| compound | space group | system | functional | remark | result | measured |
|---|---|---|---|---|---|---|
| Al4BAs5 | Cm | Mg substituting for Al (site 3 of 4), 1 in 12 | r2SCAN | - | unit-cell parameter a 6.756 Å; b lattice parameter 3.904 Å; c-axis length 16.32 Å; mean dopant-site bond length (CN = 4) 2.534 Å; change in average atomic volume 0.833 % | - |
| Pt3S2Se4 | #146 | - | PBE+D3(BJ) | - | unit-cell parameter a 6.418 Å; c-axis length 14.34 Å | - |
| B6La | #221 | - | PBE | - | unit-cell parameter a 4.152 Å | a = 4.157 Å (CaB6 type) |
| rock-salt PbTe | Fm-3m | - | PBEsol | - | unit-cell parameter a 6.444 Å; theoretical density 8.311 g/cm^3; ⟨d_NN⟩ 3.222 Å; average bond length from Te to its 6 closest atoms 3.222 Å | a = 6.45 Å (286 K), density = 8.25 g/cm³ (NaCl structure) |
| C14 Al2Zr | #194 | In_Al (site 1 of 2), 1 in 24 | r2SCAN | - | unit-cell parameter a 5.292 Å; c-axis length 8.763 Å; mean dopant-site bond length (CN = 6) 2.722 Å; change in average atomic volume 0.987 % | - |
| SSeTe2W2 | #156 | Bi_Te (site 2 of 2), 1 in 8 | r²SCAN+rVV10 | - | unit-cell parameter a 3.357 Å; c-axis length 13.72 Å; mean dopant-site bond length (CN = 3) 2.872 Å; change in average atomic volume -0.206 % | - |
| Al2GaInSb4 | #25 | - | PBEsol | - | unit-cell parameter a 4.414 Å; b lattice parameter 4.418 Å; c-axis length 12.47 Å | - |
| AlGa2N3 | #146 | S_N (site 3 of 4), 16.7% S | PBE | doubtful | unit-cell parameter a 5.739 Å | - |
| B2Ru | #59 | C_B, 1 in 16 | PBEsol | - | unit-cell parameter a 2.842 Å; b lattice parameter 4.612 Å; c-axis length 4.033 Å; mean dopant-site bond length (CN = 3) 1.683 Å; change in average atomic volume -0.431 % | - |
| MoWN2 | P3m1 | C substituting for N (site 2 of 4), 1 in 16 | PBE | - | unit-cell parameter a 2.862 Å; c-axis length 11.51 Å; mean dopant-site bond length (CN = 6) 2.172 Å; change in average atomic volume 0.186 % | - |
| NbCo3 | P4/mmm | Pt substituting for Co (site 1 of 2), under -2% of biaxial strain in the (001) plane, 16.7% Pt | PBE | - | unit-cell parameter a 3.557 Å; c-axis length 3.831 Å; mean dopant-site bond length (CN = 12) 2.581 Å; change in average atomic volume 3.540 % | - |
| Si3Sn | #156 | - | r2SCAN | - | unit-cell parameter a 4.027 Å; c-axis length 6.683 Å | - |